Simulation summary

r2SCAN gives Pt4NiAl2Co3 intermetallic [Amm2, no. 38] (remark: doubtful: the cell and its end members may not have kept one structure) an energy of mixing from Pt4NiAl5 and Pt4NiCo5 in the Cmmm structure of -44.28 meV/atom.